crystal & space group & method & result & lab value \\
\hline
rock-salt NaBr & - & PET-OMAD-S (machine-learned potential) & Voigt–Reuss–Hill shear modulus 12.31 GPa; VRH-averaged elastic modulus E 30.83 GPa; C11 44.69 GPa; C12 8.74 GPa; C44 9.52 GPa; Poisson's ratio from the Hill-averaged bulk and shear moduli 0.252 & shear modulus 11.6 GPa, Young's modulus 29 GPa, C11 39.7 GPa (NaCl type, single crystal, 298 K), C12 9.7 GPa (rock-salt, single crystal, 293 K), C44 10.15 GPa (NaCl type, single crystal, 298 K, adiabatic), Poisson's ratio 0.26 (cubic, polycrystal, 293 K) \\
SrYSi & I4/mmm & PET-OMAD-S (machine-learned potential) & lowest zone-centre optic mode frequency (negative when imaginary) 63.73 cm-1 & - \\